## O vacancy near the interface of SiO2 on the polar faces of Al0.25Ga0.75N, 4.7 Å into amorphous SiO2 from interface 2 (N face, (000-1), of Al0.25Ga0.75N), site bonded to 2 Si
HISS results
remark: one site in one model; shallow levels aren't counted; its rebonding leaves an atom further out short of a bond
stable charge with the Fermi level at the VBM of Al0.25Ga0.75N: 2 e
stable charge with the Fermi level at the CBM of Al0.25Ga0.75N: 0.00 e